Simulation summary

1. hydroxylated (101) face of α-cristobalite SiO2 with 4.9 OH nm⁻² present as single silanols, band of the bend of CH bonded to two C and O (mixed with the umbrella of CH3 bonded to C; 2 modes per cell) at the reacting site after the step O-SiMe3* + AlMe2(OiPr) → O-AlMe(OiPr)* + SiMe4 (earlier: SiMe3(NMe2) binds at O-H and loses NMe2 as HNMe2), A_cell = 1.6 nm²: DFT-PBEsol (remark: such values missed their lab check in r2SCAN+rVV10; the product may have lower forms) harmonic wavenumber (intensity-weighted mean) 1312 cm-1
2. bare surface of amorphous InGaZnO4, band of the rock of CH3 bonded to Al (mixed with the Zn-O stretch of O bonded to Al and three Zn; Al-C stretch of CH3 bonded to Al; the 4th highest in wavenumber of 4 such; one mode per cell) at the reacting site before the step AlMe2* → AlMe* + Me* (earlier: AlMe3 monomer dissociates at its bond to Me), A_cell = 1.2 nm²: rev-vdW-DF2 (remark: such values missed their lab check in r2SCAN+rVV10; one small patch, and a learned potential made the glass) harmonic wavenumber 566 cm-1
3. ferroelectric orthorhombic HfO2, defect pair of C incorporated on the O sublattice and Sr incorporated on the Hf sublattice, charge -1, at a 3-fold site of O, C1 symmetry, local vibrational mode: the highest of 2, mainly a stretch of O-C: HSE06 at r2SCAN's lattice (remark: its lab check passed, but had no case like this) harmonic wavenumber 941 cm-1
4. (2×1)-reconstructed Si(100) surface with each dimer capped by one NH2 and one H and all NH2 on the same side of the row, band of the wag of CH2 bonded to C and N (mixed with the umbrella of CH3 bonded to C; 3 modes per cell) at the reacting site after the step N-H* + Hf(NEtMe)4 → N-Hf(NEtMe)3* + HNEtMe, A_cell = 1.2 nm²: r2SCAN+rVV10 (remark: the product may have lower forms) harmonic wavenumber (intensity-weighted mean) 1374 cm-1